Calculations on Ba2CoSn (R3m) with DFT-HSE06 yield a net spin moment of 0.31 μB per atom. Calculations on Fe₆BSi₂ (#189) with DFT-r2SCAN yield a net spin moment of 1.49 μB per atom. Calculations on FeBr₄ (#65) with rev-vdW-DF2 yield a net spin moment of 0.00 μB per atom. With PBEsol+SOC, we obtain for VH4O2Cl2 (C2/m) (remark: not the ground state) a net spin moment of 0.33 μB per atom.